Calculated properties

Compound	Symmetry	System	Theory	Remark	Result
a-SiO2 with 4.1 surface OH sites per nm²	-	band of the antisymmetric deformation of CH3 bonded to N (2 modes per cell) at the reacting site after the step O-H* + (O)2Hf(NEtMe)2* → (O)3Hf(NEtMe)* + HNEtMe (earlier: Hf(NEtMe)4 binds at O-H and loses NEtMe as HNEtMe, then the grafted group loses NEtMe as HNEtMe to another O-H), supercell cross-section 1.5 nm²	rev-vdW-DF2	such values missed their lab check in r2SCAN+rVV10; one small patch, and a learned potential made the glass; the product may have lower forms	harmonic wavenumber (intensity-weighted mean) 1445 cm-1
OH-terminated monoclinic HfO2(001) (7.6 bridging OH nm⁻²)	-	band of the bend of OH bonded to two Hf (mixed with the antisymmetric Hf-O stretch of O bonded to three Hf; the 4th highest in wavenumber of 4 such; one mode per cell) at the reacting site after the step O-H* + O-HfCl3* → (O)2HfCl2* + HCl (earlier: HfCl4 binds at O-H and loses Cl as HCl; one surface proton had also moved), supercell cross-section 1.1 nm²	r²SCAN+rVV10	such values missed their lab check in r2SCAN+rVV10; the product may have lower forms	harmonic wavenumber 661 cm-1
H-terminated Si(100)-(2×1) (one H per dimer atom)	-	band of the C-C stretch of CH bonded to two C and Hf (mixed with the bend of CH bonded to two C and Hf; the 2nd highest in wavenumber of 3 such; 5 modes per cell) at the reacting site after the step Si-H* + Hf(MeCp)2Me(OMe) → Si-Hf(MeCp)2(OMe)* + CH4, supercell cross-section 1.2 nm²	rev-vdW-DF2	the product may have lower forms	harmonic wavenumber (intensity-weighted mean) 1376 cm-1
2H-MoS2	P63/mmc	F on S's site next to O on S's site, 2H polytype, at the measured lattice, charge -1, Cs symmetry, local vibrational mode: the 3rd highest of 4	r²SCAN	may lie within the host's longitudinal optical band	harmonic wavenumber 495 cm-1